Computed values

compound; space group; case; experimental value; method; remark; result
(100) ZnPtSr surface; P4/nmm, no. 129; slab thickness = 8.7 Å; -; GAM; doubtful: it includes the strain energy of another functional's geometry; surface energy 0.6 J/m2
YPd2ZnGa2; P-3m1; -; -; r2SCAN+SOC; doubtful: it includes the strain energy of another functional's geometry; E_form -0.7 eV atom⁻¹
cubic GeTe; -; -; GeTe (amorphous): optical gap 0.7 eV (298 K, Tauc gap); PBE0-1/3; -; calculated E_gap 1.6 eV
Y2Cu3AlGa; Cm; -; -; GAM; -; volume per atom 19 Å³ per atom
Al₃CuY₃Ge₂; P31m, no. 157; Al_Ge⁰ center, 27-atom simulation cell, with respect to the elemental phases; -; r2SCAN meta-GGA; -; E_f 0.9 eV
Ga₂InRh₂La₃; Amm2, no. 38; -; -; SevenNet-0 (machine-learned potential); -; E_form -0.7 eV atom⁻¹
Mg₆S₅Se; C2/m, no. 12; Te_Se center, 1 of 6 replaced; -; HSE06 hybrid DFT; -; substitution energy E_sub 1.5 eV
V₂NbTa₂N₅; P3m1, no. 156; W_V center (site 1 of 2), 1 of 8 replaced; -; r2SCAN meta-GGA; -; substitution energy E_sub 1.4 eV
Cu2MgZnP4O14; C2; -; -; B1WC; doubtful: it includes the strain energy of another functional's geometry; ΔE_mix vs. C2/c CuZnP₂O₇ and C2/c CuMgP₂O₇ -0.651 meV atom⁻¹
B₂Al₈P₂SbAs₇; Pm, no. 6; -; -; DFT (PBEsol); -; calculated E_gap 0.0 eV
HgCdMg₂Te₄; Amm2, no. 38; Liᵢ⁰ center, 32-atom simulation cell, with respect to the elemental phases; -; SevenNet-0 (machine-learned potential); -; E_f -0.9 eV
(110) PdRuAs surface; F-43m, no. 216; slab thickness = 12.1 Å; -; PET-MAD-S 1.6 (machine-learned potential); -; surface energy 1.6 J/m2